Computed values

Compound  Case  Method  Remark  Isotopic shift Δν in the harmonic approximation (¹⁰B relative to ¹¹B at the B atom of the defect) [1/cm]
hexagonal GaN  defect pair of substitutional boron on the gallium site and a gallium-site vacancy, charge -2, C1 symmetry, local vibrational mode: the 2nd highest of 5 found about its light atoms, in a phonon gap  r2SCAN  its lab check passed, but had no case like this; the defect has a further local mode, which wasn't calculated  2.8